Calculated properties

With rev-vdW-DF2, we obtain for a neutral Ti vacancy (next to 6 Se) in Hf3Ti2S2Se8 [P3m1] (45-atom cell, from the pure elements) (remark: doubtful: it includes the strain energy of another functional's geometry) an energy of formation of 4.99 eV.

With DFT-LDA, we obtain for the neutral point defect Zr$_{\mathrm{Ti}}$ in ZrTi$_{3}$N [#221] (supercell size: 40 atoms, reference: pure elements) (remark: doubtful: it includes the strain energy of another functional's geometry) an energy of formation of -0.09 eV.

With GGA-PBEsol, we obtain for a neutral La-on-Au antisite in LiLa2AuO2Te2 [P-4m2] (32-atom cell, from the pure elements) an energy of formation of -0.06 eV.

With PET-OMAD-S (machine-learned potential), we obtain for the neutral point defect V$_{\mathrm{C}}$ (site 4 of 4) in Ge$_{7}$SiC$_{4}$ [#156] (supercell size: 36 atoms, reference: pure elements) an energy of formation of 1.45 eV.

Calculations on the neutral point defect Br$_{\mathrm{Cl}}$ in Cs$_{2}$TeCl$_{4}$Br$_{2}$ [#139] (supercell size: 36 atoms, reference: pure elements) with r²SCAN yield an energy of formation of 0.27 eV.

With HSE, we obtain for the neutral point defect V$_{\mathrm{Te}}$ (site 2 of 7) in SnGe$_{7}$SeTe$_{7}$ [#1] (supercell size: 32 atoms, reference: pure elements) (remark: doubtful: it includes the strain energy of another functional's geometry) an energy of formation of 1.68 eV.

Calculations on the neutral point defect V$_{\mathrm{Pt}}$ (site 1 of 3) in Y$_{2}$Pt$_{4}$Al$_{3}$Ge [#115] (supercell size: 30 atoms, reference: pure elements) with r²SCAN yield an energy of formation of 2.49 eV.

With HSE, we obtain for a neutral C interstitial in MoZn3 [Pm-3m] (32-atom cell, Zn-rich) (remark: doubtful: it includes the strain energy of another functional's geometry) an energy of formation of 1.77 eV.

Calculations on the neutral point defect V$_{\mathrm{Ca}}$ (8-fold site) in CaCO$_{3}$-IIIb [#2] (supercell size: 40 atoms, reference: pure elements) with HSE (remark: doubtful: it includes the strain energy of another functional's geometry) yield an energy of formation of 11.32 eV.

With r²SCAN+rVV10, we obtain for a neutral Sn vacancy (next to 6 S) in HfSn3S6Se2 [Pm] (24-atom cell, from the pure elements) an energy of formation of 3.86 eV.

With GGA-PBEsol, we obtain for the neutral point defect Ru$_{\mathrm{Ir}}$ (next to 4 Fe, 7 Ir and 1 Ru) in RuFeIr$_{4}$ [#47] (supercell size: 36 atoms, reference: pure elements) an energy of formation of 0.12 eV.

Calculations on the neutral point defect V$_{\mathrm{C}}$ (site 3 of 4) in Hf$_{2}$ZrC$_{3}$ [#164] (supercell size: 36 atoms, reference: pure elements) with mBEEF (remark: doubtful: it includes the strain energy of another functional's geometry) yield an energy of formation of 0.99 eV.

With r²SCAN, we obtain for the neutral point defect Ga$_{\mathrm{Sb}}$ in InGaPSb [#24] (supercell size: 32 atoms, reference: pure elements) an energy of formation of 1.57 eV.

With BEEF-vdW, we obtain for a neutral Ni-on-Rh antisite in Rh4Ni [I4/m] (30-atom cell, Rh-rich) (remark: doubtful: it includes the strain energy of another functional's geometry) an energy of formation of -0.23 eV.

Calculations on the neutral point defect In$_{\mathrm{Cu}}$ (site 1 of 5) in Cu$_{14}$InGa [#123] (supercell size: 32 atoms, reference: pure elements) with PET-OMAD-S (machine-learned potential) yield an energy of formation of 0.12 eV.

With PET-OMAD-S (machine-learned potential), we obtain for the neutral point defect Cu$_{\mathrm{Ga}}$ in Sc$_{4}$Pd$_{2}$CuGa [#166] (supercell size: 32 atoms, reference: pure elements) an energy of formation of 0.69 eV.

Calculations on a neutral Br vacancy (11-fold site) in BaBr2 [P31m] (27-atom cell, Br-rich) with vdW-DF-C09 (remark: doubtful: it includes the strain energy of another functional's geometry) yield an energy of formation of 5.57 eV.

Calculations on the neutral point defect V$_{\mathrm{P}}$ (site 4 of 5) in B$_{6}$P$_{5}$As [#8] (supercell size: 24 atoms, reference: pure elements) with mBEEF (remark: doubtful: it includes the strain energy of another functional's geometry) yield an energy of formation of 4.67 eV.

Calculations on the neutral point defect O$_{\mathrm{i}}$ in Ta$_{2}$W$_{2}$VC$_{5}$ [#139] (supercell size: 50 atoms, reference: pure elements) with GGA-PBEsol yield an energy of formation of 2.79 eV.

Calculations on the neutral point defect V$_{\mathrm{Cd}}$ (site 4 of 4) in Cd$_{4}$Hg$_{2}$S$_{5}$Se [#156] (supercell size: 36 atoms, reference: pure elements) with GGA-PBEsol yield an energy of formation of 3.67 eV.

Calculations on the neutral point defect V$_{\mathrm{Nb}}$ (site 1 of 2) in TaNb$_{4}$C$_{5}$ [#166] (supercell size: 40 atoms, reference: pure elements) with GGA-PBEsol yield an energy of formation of 4.97 eV.

With DFT-LDA, we obtain for the neutral point defect Cd$_{\mathrm{Sr}}$ in Rb$_{2}$SrCdAs$_{2}$ [#115] (supercell size: 24 atoms, reference: pure elements) (remark: doubtful: it includes the strain energy of another functional's geometry) an energy of formation of 1.78 eV.

With HSE, we obtain for the neutral point defect Mo$_{\mathrm{Te}}$ in W$_{3}$MoSe$_{6}$Te$_{2}$ [#44] (supercell size: 24 atoms, reference: pure elements) (remark: doubtful: it includes the strain energy of another functional's geometry) an energy of formation of 4.30 eV.

Calculations on the neutral point defect V$_{\mathrm{N}}$ in TaNbN$_{2}$ [#189] (supercell size: 36 atoms, reference: pure elements) with PET-OMat-S (machine-learned potential) yield an energy of formation of 3.78 eV.

Calculations on the neutral point defect V$_{\mathrm{Sn}}$ in Mg$_{2}$SnSiN$_{4}$ [#17] (supercell size: 32 atoms, reference: pure elements) with SevenNet-0 (machine-learned potential) yield an energy of formation of 7.17 eV.

With r²SCAN, we obtain for the neutral point defect V$_{\mathrm{Co}}$ (next to 10 Co and 2 Ti) in TiCo$_{8}$ [#139] (27-atom supercell, Ti-rich conditions) (remark: doubtful) an energy of formation of 1.47 eV.

Calculations on the neutral point defect V$_{\mathrm{Au}}$ in Nb$_{6}$NiAu [#200] (supercell size: 32 atoms, reference: pure elements) with AM05 (remark: doubtful: it includes the strain energy of another functional's geometry) yield an energy of formation of 3.73 eV.

Calculations on the neutral point defect V$_{\mathrm{P}}$ (site 3 of 3) in AsP$_{3}$ [#160] (64-atom supercell, As-rich conditions) with rVV10 (remark: doubtful) yield an energy of formation of 1.10 eV.

With HSE, we obtain for the neutral point defect V$_{\mathrm{Ba}}$ (site 2 of 2) in Ba$_{2}$NiGe [#160] (supercell size: 28 atoms, reference: pure elements) (remark: doubtful: it includes the strain energy of another functional's geometry) an energy of formation of 2.31 eV.

Calculations on the neutral point defect V$_{\mathrm{In}}$ (next to 3 Ca, 6 In and 3 Pd) in CaPdIn$_{4}$ [#11] (supercell size: 24 atoms, reference: pure elements) with DFT-LDA (remark: doubtful: it includes the strain energy of another functional's geometry) yield an energy of formation of 1.89 eV.

Calculations on a neutral S vacancy (site 1 of 3) in Zn6S3Se2Te [Cm] (36-atom cell, from the pure elements) with r²SCAN+D3(BJ)-ATM yield an energy of formation of 4.15 eV.

Calculations on the neutral point defect Ag$_{\mathrm{Cu}}$ in AgCu$_{2}$BiF$_{8}$ [#97] (supercell size: 24 atoms, reference: pure elements) with r²SCAN+D3(BJ) yield an energy of formation of 1.57 eV.